Compound  Symmetry  System  Functional  a [Å]  Lattice constant c [Å]  Crystallographic density Dx [g/cm3]  Average nearest-neighbor distance ⟨dNN⟩ [Å]  Shortest center-to-vertex distance in the Ni coordination polyhedron [Å]  Maximum first-shell Ni–neighbour separation r_max [Å]
Fe₅Co₂Ni  No. 139  under biaxial strain of +2% in the (001) plane  DFT (r2SCAN)  5.797  5.579  8.074  2.479  2.479  2.479